Simulation summary

hexagonal NbW4MoC6 (space group P-6m2) by GGA-PBE → DOS near E_F (about ±0.4 eV) 0.275 states/eV per atom
orthorhombic Pb3HfNb2O9 (space group Cmmm), +1.2% isotropic strain within the (001) plane by GGA-PBEsol → DOS near E_F (about ±0.4 eV) 0.312 states/eV per atom, average in-plane stress (tensile positive) 4.374 GPa